Computed values

According to GGA-PBEsol, HfO<sub>2</sub>:(Ga,Ta) in the polar Pca2₁ phase, on 12.5% and 12.5% of cation sites respectively (at zero stress, single quasirandom Hf<sub>24</sub>Ga<sub>4</sub>Ta<sub>4</sub>O<sub>64</sub> supercell without domain walls, tensor axes: 1 long axis, 3 along P (P = 0 in fluorite)) (remark: not checked against measurements; uncertain, as one strain is very soft; functionals disagree widely) has a piezoelectric coefficient d<sub>33</sub> of -1.9 pm/V.
At the transition-state theory on optB88-vdW//r2SCAN+rVV10 level, the reaction MoCl5 → MoCl4* + Cl* at a full inhibitor layer of butanoic acid (bound by nPrCOOH → C4H7O* + O* + ½ H2; 3.9 per nm²) on clean Mo(110) surface (10 Pa gas pressure, 1.54 nm² cell) (remark: not checked against measurements; from a constrained structure, not a true saddle; other bonds change too; the inhibitors move aside, over an unknown barrier; the top may be a constrained point on the way into the layer; with estimated vibrations) shows a log10 of the rate constant of the reverse reaction in s⁻¹ at 400 °C of 11.3.